Calculated properties

* PtNi [P3m1, trigonal], no spin: PBE lattice parameter a 2.710 Å, lattice constant c 12.73 Å, density ρ 15.61 g cm⁻³, average nearest-neighbour interatomic distance 2.558 Å